Simulation summary

Bi2Sb4Se9, sheet by DFT (PBEsol) -> electron affinity 5.0 eV
boron nitride (P6̄m2), two-dimensional (2D) nanosheet, 5 layers thick by DFT-LDA -> electron affinity 1.9 eV [measured: BN (cubic, F-43m): electron affinity -0.3 eV]
GaAlN2 (P3m1), (11-20) surface, 7.9 Å film by DFT (PBE) -> electron affinity 3.7 eV
cubic sodium thioantimonate (001), film thickness 17.8 Å by HSE06@PBE -> electron affinity 3.8 eV
Hf₃ZrSe₈ (P2/m), two-dimensional (2D) nanosheet, 1L by rev-vdW-DF2 -> electron affinity 5.3 eV
cotunnite-type calcium hydride (010), film thickness 3.5 Å by HSE06 hybrid DFT -> electron affinity 1.3 eV
HfSSe (C2/m), two-dimensional (2D) nanosheet, 2 layers thick by PBE+D3(BJ) -> electron affinity 5.2 eV
GaAlP2 (P3m1), (11-20) surface, 5.7 Å film by DFT-LDA -> electron affinity 4.8 eV
wurtzite AlSb (P63mc), (11-20) surface, 6.5 Å film by r2SCAN meta-GGA -> electron affinity 4.5 eV [measured: AlSb (zincblende, F-43m): electron affinity 3.64 eV (300 K)]
indium monotelluride, two-dimensional (2D) nanosheet by HSE06 hybrid DFT -> electron affinity 3.6 eV
barium tellurite (001) (P2₁/m), film thickness 6.8 Å by DFT-LDA -> electron affinity 1.7 eV
InGa₃As₄ (010) (Cm), film thickness 6.2 Å by DFT (PBE) -> electron affinity 4.3 eV
Zn₂PBr (R3m), two-dimensional (2D) nanosheet, 2 layers thick by PBE+D3(BJ) (remark: doubtful) -> electron affinity 4.0 eV
CsSrBr3 (Pnma), (001) surface, 16.2 Å film by DFT (PBEsol) -> electron affinity 2.4 eV
WMoO₆ (Pm), two-dimensional (2D) nanosheet, 2 layers thick by vdW-DF-C09 (remark: doubtful) -> electron affinity 7.0 eV
InGaAlAs₃ (112̄0) (P3m1), film thickness 8.3 Å by DFT (PBE) -> electron affinity 3.9 eV
Sb2Se3 (Pnma), sheet, 2 layers by DFT-LDA -> electron affinity 4.4 eV [measured: Sb2Se3 (Pnma): electron affinity 4.15 eV]
copper(I) oxide (111) (Pn3̄m), film thickness 10.0 Å by DFT (PBE) -> electron affinity 4.3 eV [measured: Cu2O (cuprite, Pn-3m): electron affinity 3.1 eV (300 K, approximate value)]
InGaSSe (R3m), two-dimensional (2D) nanosheet, 2 layers thick by PBE0@PBE (remark: doubtful) -> electron affinity 4.1 eV
Zr₃Se₂S₄ (P1̄), two-dimensional (2D) nanosheet, 2 layers thick by PBE+D3(BJ) -> electron affinity 5.3 eV
beta-silicon nitride (0001) (P6₃/m), film thickness 7.3 Å by DFT (PBE) -> electron affinity 3.9 eV [measured: Si3N4 (amorphous): electron affinity 2 eV]
3R-MoS2 (R3m), sheet, 2 layers by HSE06@PBE (remark: doubtful) -> electron affinity 3.8 eV [measured: MoS2 (P63/mmc): electron affinity 4 eV]
aluminium oxychloride (Pmmn), two-dimensional (2D) nanosheet, 3 layers thick by PBE+D3(BJ) -> electron affinity 2.1 eV
B1 scandium nitride (110), film thickness 16.0 Å by HSE06 hybrid DFT -> electron affinity 2.8 eV